{"compound": "La6P2Se3S", "space_group": "C2/m", "method": "r2SCAN+rVV10", "density of states at the Fermi energy [per eV per atom]": 0.40}